Simulation summary

CoMnBa2O6 [P-3m1, no. 164] by PET-OMat-S (machine-learned potential) (remark: doubtful: the cell and its end members may not have kept one structure) → energy of mixing from BaCoO3 and BaMnO3 in the P63/mmc structure -3.921 meV/atom